{"compound": "adlayer of Cp on Si-terminated tetragonal WSi2(112)", "system": "1.24 nm² of surface per periodic cell", "method": "RPBE//rev-vdW-DF2", "remark": "not checked against measurements; the surface itself rearranges; a forced packing, past saturation", "average formation energy per adsorbed species at 5.6 per square nanometre, relative to CH4 and H2 in the gas phase [eV]": 7.51, "average formation energy per adsorbed species at 6.4 per square nanometre, relative to CH4 and H2 in the gas phase [eV]": 8.22}